{"compound": "InGaZnO4", "space_group": "P2/m", "system": "Zn on Ga's site next to interstitial H, Ga and Zn ordered in rows, charge 0, Cs symmetry, atom: the defect's H, with 1 O as neighbours", "method": "r2SCAN", "on-site IFC along the stiffest principal axis (rest of the lattice fixed) [eV/Å²]": 44.5, "middle eigenvalue of the on-site force-constant matrix with all other atoms held fixed [eV/Å²]": 2.66, "on-site force constant along the softest direction (all other atoms fixed) [eV/Å²]": 2.28, "harmonic zero-point energy difference (H minus D) [meV]": 90}
{"compound": "cubic In2O3", "system": "C at the O position paired with a H interstitial defect (C_O–H_i), charge +1, C1 symmetry, atom: the defect's H, with 1 C and 1 In as neighbours", "method": "r2SCAN", "on-site IFC along the stiffest principal axis (rest of the lattice fixed) [eV/Å²]": 28.1, "middle eigenvalue of the on-site force-constant matrix with all other atoms held fixed [eV/Å²]": 5.09, "on-site force constant along the softest direction (all other atoms fixed) [eV/Å²]": 2.95, "harmonic zero-point energy difference (H minus D) [meV]": 84}